Calculated properties

We ran r2SCAN on orthorhombic TaRhSi [Pnma] and found that its formation enthalpy is -0.89 eV per atom.
We ran r²SCAN shifted to the HSE06 gap on hexagonal CmHPo [P-6m2] and found that its long-wavelength index of refraction is 3.18, its electronic part of the relative permittivity (εel) is 10.1, its refractive index n (λ = 589 nm) is 3.68, its double refraction at long wavelengths is 0.204, its Δn(589 nm) is 0.231 and its direct absorption onset at α = 1 μm⁻¹ is 2.35 eV.
We ran r2SCAN on tetragonal Hf3Mn2In [P4/mmm] and found that its distance between the nearest hafnium and manganese atoms is 2.67 Å and its distance between the nearest hafnium and indium atoms is 3.08 Å.
We ran r2SCAN on monoclinic RbAu2Pb2 [C2/m] and found that its product of resistivity and electron mean free path along the least favourable axis is 70.7 ×10⁻¹⁶ Ω m².
We ran r2SCAN on monoclinic Ag5Zn5Ga2 [C2/m] and found that its σ_abs/V for a small spherical nanoparticle in water at λ = 400–700 nm is 10 μm²/μm³ and its σ_abs/V for a small spherical nanoparticle in water at λ = 700–1350 nm is 2.0 μm²/μm³.
We ran r2SCAN on tetragonal Y15C19 [P4/mnc] and found that its partial DOS of Y 4d states at EF per eV and Y atom is 0.42 and its partial DOS of C 2p states at EF per eV and C atom is 0.098.
When tetragonal RbLuSe4 [P4/nbm] is calculated with HSE06, the calculated direct gap Eg^dir is 2.07 eV and the calculated Eg^SOC is 1.11 eV.
When tetragonal Ce4ThO9 [I-4] is calculated with r²SCAN+U, the mean Ce Bader volume is 17.0 Å^3, the mean Th Bader volume is 17.4 Å^3 and the mean O Bader volume is 14.2 Å^3.
When FrGdW2O8 [C2/c] is calculated with r²SCAN+U, the EFG tensor eigenvalue Vzz for W is 29.4 ×10²¹ V/m² and the electric field gradient asymmetry η at the tungsten nucleus is 0.69.
We ran r²SCAN+U on tetragonal ScHfWO6 [P4_2nm] and found that its EFG tensor eigenvalue Vzz for Sc is 3.31 ×10²¹ V/m², its electric field gradient asymmetry η at the scandium nucleus is 0.74, its absolute value of the nuclear quadrupole coupling constant of scandium is 17.6 MHz, its highest pure quadrupole resonance frequency of scandium is 3.55 MHz, its EFG tensor eigenvalue Vzz for Hf is 21.0 ×10²¹ V/m² and its electric field gradient asymmetry η at the hafnium nucleus is 0.34.
We ran r²SCAN+rVV10 on triclinic C3H14AgClN6OS3 [P-1] and found that its Pugh's ratio B/G is 2.15, its compressional wave velocity is 3.67 km s⁻¹, its transverse sound velocity is 1.97 km s⁻¹, its Debye velocity is 2.20 km s⁻¹, its T_Debye is 296 K and its κph,min is 0.87 W/mK.
We ran r2SCAN on orthorhombic VCr3Mn4 [Pmmm] and found that its wavelength of the dip in R(λ) is 460 nm and its reflectance at the local minimum of the reflection spectrum is 43 %.
When orthorhombic MnFePt2 [Cmmm] is calculated with r2SCAN, the distance between the nearest iron and platinum atoms is 2.69 Å and the distance between the nearest manganese and platinum atoms is 2.69 Å.
When K(F2)2(HF2) [C2/m] is calculated with r2SCAN, the effective hole mass along a direction tilted 10° from the c axis is 6.0 m_0, the effective hole mass parallel to b is 17 m_0 and the hole effective mass at 10° from the normal to the bc plane is 18 m_0.
We ran r2SCAN on orthorhombic CaZr(PO4)2 [Pnma] and found that its electron effective mass along the b axis is 7.1 m_0, its electron effective mass me* along the c direction is 14 m_0 and its effective mass of electrons along the crystallographic a axis is 19 m_0.
We ran r2SCAN on tetragonal MgNiZn [I4mm] and found that its mean Bader effective charge QB of Mg is 1.55 e, its mean Bader effective charge QB of Ni is -1.11 e and its mean Bader effective charge QB of Zn is -0.45 e.
We ran r2SCAN on hexagonal Hf3Zr2Ge3 [P6_3/mcm] and found that its ε2 at 3 eV excluding the intraband (Drude) term is 15 and its ε2 at 5 eV excluding the intraband (Drude) term is 11.
We ran r2SCAN on tetragonal Hf6MoPd [I4/mmm] and found that its Hf 5d orbital occupancy per atom is 3.0, its band center ε_5d − EF of occupied Hf states is -1.58 eV, its Mo 4d orbital occupancy per atom is 5.6, its band center ε_4d − EF of occupied Mo states is -1.46 eV, its Pd 4d orbital occupancy per atom is 9.1 and its band center ε_4d − EF of occupied Pd states is -4.04 eV.
When rhombohedral Cs3CePa3Se8 [R-3m] is calculated with r²SCAN+rVV10, the partial DOS of Ce 5d states at EF per eV and Ce atom is 0.33, the partial DOS of Ce 4f states at EF per eV and Ce atom is 0.39, the partial DOS of Pa 6d states at EF per eV and Pa atom is 0.84, the partial DOS of Pa 5f states at EF per eV and Pa atom is 1.10 and the partial DOS of Se 4p states at EF per eV and Se atom is 0.063.
When trigonal Ba3Ta2MoO9 [P-3m1] is calculated with r²SCAN+U, the net magnetization is 0.11 T and the degree of spin polarisation at the Fermi energy is -100 %.
When rhombohedral MgAg12Al6 [R-3] is calculated with r2SCAN, the CIELAB lightness is 88, the a* is 0.00, the b* is 2 and the chroma C* is 2.
When orthorhombic BaSr2In4 [Immm] is calculated with r2SCAN, the mean Ba Bader volume is 29.8 Å^3, the mean Sr Bader volume is 23.7 Å^3 and the mean In Bader volume is 41.9 Å^3.
We ran r²SCAN+rVV10 on triclinic C22H30O6S2 [P-1] and found that its formation enthalpy is -0.22 eV per atom.
We ran r2SCAN on Sc3IrGaAl2Ge2 [Amm2] and found that its partial DOS of Ge 4p states at EF per eV and Ge atom is 0.062.